{"compound": "oxidation of the Si–Si bond in the silicon cluster model Si(OH)3-SiH3 by HO2⁻ in aqueous solution", "system": "4 additional explicit water molecules, 1 M etchant, stepwise oxidation", "method": "ωB97M-V/SMD//B3LYP-D4", "remark": "this method missed its lab check", "Gibbs energy of activation at 25 °C taken as the largest increase from the reactants or any preceding minimum [kJ/mol]": 42.0, "log10 of the Eyring rate constant per bond (s⁻¹) at 25 °C and 1 M etchant": 5.4, "log10 of the bimolecular Eyring rate constant per bond (L mol⁻¹ s⁻¹, 25 °C, dilute limit)": 8.2}
{"compound": "HF-covered GaAs(110) (2.2 HF/nm², initially bare)", "system": "removal of one surface atom as GaF3(g), 1.35 nm² surface cell", "method": "r²SCAN+rVV10", "remark": "not checked against measurements; an upper bound", "ΔE_removal at the most favorable site found, with any ligands drawn from the surface [eV]": 3.41}